Computed values

According to r2SCAN-D4//ωB97X-D3(BJ), the reaction HfCl3(NCO)(g) + e⁻ → HfCl2(NCO)⁻(g) + Cl(g) (remark: not checked against measurements) has a thermodynamic energy threshold E_thr at 0 K of 4.16 eV.

At the r2SCAN level, a defect pair of Ga incorporated on the Si sublattice and a missing Si atom (Ga_Si–V_Si) in zincblende SiGe (an ordered alloy, net spin 1 μB at charge -2 and 0 μB at charge -3) (remark: the same atoms are lower as another defect; the pair isn't bound at some charges; one charge would lose its carrier to a band; such energies were too low in their lab check) shows a vertical emission energy for radiative hole capture at charge state -3 of 0.75 eV.

According to DD-RSH-CAM, Se on O's site in anatase TiO2 (I41/amd) (remark: an unsure finite-size correction) has an ε(+6/+2) − Ev of 3.10 eV and an Ec − ε(+6/+2) of 1.56 eV.

At the B2GP-PLYP-D3(BJ)//ωB97X-D3(BJ) level, LuO⁺ formation from gas-phase LuOF (e⁻ + LuOF → LuO⁺ + F + 2e⁻) (remark: not checked against measurements) shows a thermodynamic energy threshold E_thr at 0 K of 12.45 eV.

According to PBEsol on HSE06 geometries, a defect pair of Cl incorporated on the C sublattice and H at an interstitial site (Cl_C–H_i) in 4H-carborundum (P63mc, no. 186) (4H polytype, charge -1, spin 1/2, on the hexagonal site of C, about C1 symmetry, nucleus: C with 4 Si at 1.88 to 1.91 Å, 4.4 Å from the atom with the most spin) has an A_iso(¹³C) of 21.1 MHz, a b(¹³C) (where A∥ = a + 2b) of 1.57 MHz and a net unpaired spin inside the atomic Voronoi polyhedron of 0.016 electrons.

According to harmonic transition-state theory on rev-vdW-DF2, the reaction Ru(cymene)(chd)* → Ru(cyclo[C(CH(CH3)2)CHCHC(CH2)CHCH])(chd)* + H* on Ru(0001) precovered with 3.8 NH per nm² (1.59 nm² cell, chd: 1,3-cyclohexadiene, cymene: p-cymene) (remark: this method missed its lab check on clean surfaces' barriers; may be too fast, as any rise to the separated fragments isn't counted) has a log10(kf/s⁻¹) at 200 °C of 10.6, a log10(kf/s⁻¹) at 300 °C of 10.9 and a log10(kf/s⁻¹) at 400 °C of 11.2.

At the r2SCAN ΔSCF on r2SCAN+rVV10 geometries level, an N atom (in C2H6N; bonded to 2 C, and to 2 Zn of the surface) of the adsorbed product of the step SiMe3(NMe2) → SiMe3* + NMe2* on bare wurtzite ZnO(10-10) (coverage 0.75 per nm²) (remark: its lab check passed, but had no case like this; the product may have lower forms) shows a N 1s BE (vs. E_vac of the adsorbate-free surface, one-point calibration to experiment) of 403.07 eV.

According to HSE06-D3(BJ)//r2SCAN+rVV10, the reaction O-H* + GaMe3 → O-GaMe2* + CH4 (GaMe3 = trimethylgallium) on amorphous HfO2 with 6.7×10¹⁴ OH/cm² (1.19 nm² cell) (remark: r2SCAN+rVV10 missed its lab check on barriers; one patch of a glass that a learned potential made) has a ΔE‡ (from the adsorbed state) of 0.64 eV and an ETS relative to the separated reactants of -0.59 eV.

At the HSE06 on r2SCAN+rVV10 geometries level, GaN in the flat-layer P6_3/mmc-type hexagonal structure (planarity imposed), 16.7% of cation sites occupied by Dy (stress-free, one quasi-random Ga40Dy8N48 cell) (remark: not checked against measurements) shows a ΔE relative to wurtzite of 369.6 meV per formula unit.

At the CCSD(T)//PBE0-D3(BJ) level, the gas-phase reaction VI → V + I (remark: a ground state's spin is unsure; a large T1 diagnostic) shows a BDE_298 of 271.3 kJ mol⁻¹.

According to BEEF-vdW on rev-vdW-DF2 geometries, an ordered monolayer of the carboxylic acid C3H6O2 (R-COOH → RCOO* + H*, R = ethyl, H* on a surface anion) on Al2O3(0001) (α phase, clean surface) (5.11 molecules per nm², 1 per cell) (remark: this kind of calculation missed its lab check; such changes were mostly too negative) has a coating-induced work function change Δφ from the vacuum level shift under flat-band conditions of -0.50 eV.

At the r2SCAN level, an O atom (bonded to 3 Ga; 2.24 Å from the defect) at an O vacancy (charge 0; the missing O was bonded to 3 Ga; nearest metals Ga at 1.1 Å, Ga at 1.7 Å, Ga at 2.6 Å, Ga at 3.1 Å and Ga at 3.5 Å) in amorphous Ga2O3 (remark: not checked against measurements; a learned potential made the glass; with the core hole its sign may differ) shows an initial-state O 1s core-level binding energy shift relative to the O average in the defect-free film of 0.30 eV and an O 1s BE shift (initial state only, same atom, defective minus pristine) of 0.32 eV.

According to r2SCAN, a hole-induced peroxide defect (self-trapped holes, net charge +2) in amorphous In-Ga-Zn oxide of atomic ratio In:Ga:Zn = 1:1:4 (on atoms within a few Å of an O site at the top of the valence band, originally bonded to Zn at 1.86 Å, Zn at 1.89 Å, In at 1.97 Å, Fermi level at the conduction band minimum, against the perfect film) (remark: a learned potential made the glass; not checked against measurements, and a related check on crystals missed; one site in one model; the holes would rather be in the valence band) has an energy of formation for charge state +2 of 3.68 eV.

According to harmonic transition-state theory on optB88-vdW//rev-vdW-DF2, Ir(111): N2* → 2 N* (remark: the same calculation in rev-vdW-DF2 missed its lab check on barriers) has a log10(kf/s⁻¹) at 200 °C of -14.2, a log10(kf/s⁻¹) at 300 °C of -9.6, a log10(kf/s⁻¹) at 400 °C of -6.4, a log10 of the site-normalized backward rate constant in s⁻¹ at unit coverages, 300 °C of -8.0 and a log10 of the reactive sticking coefficient at 300 °C of -20.4.

According to RPBE//r2SCAN+rVV10, the reaction Al* + F* + C2H6(g) → Al(C2H5)* + HF(g) at a top Al atom (originally bonded to 4 F and 2 O) on amorphous AlOF (in a rebuilt form of the surface, 1.39 nm² cell) (remark: not checked against measurements; one site of one small amorphous model) has a reaction energy ΔE for taking up the ligand of 2.51 eV.

According to RPBE, S incorporated on the Co sublattice (S_Co) in B20 cobalt monosilicide (remark: not checked against measurements) has a relaxation volume of 9.8 Å³, a lowest (most negative or least positive) strain derivative of the formation energy among defect orientations, (001) biaxial tension of -173 meV/%, a max. slope of formation energy vs. (001) in-plane biaxial tensile strain across orientational variants of the defect of -140 meV/%, a dE_f/dε for uniaxial stress ∥ [100] (ε > 0 in tension, min. over orientations) of -64 meV/% and a maximum ∂E_form/∂ε over orientations, uniaxial tension along [100] with lateral relaxation of -40 meV/%.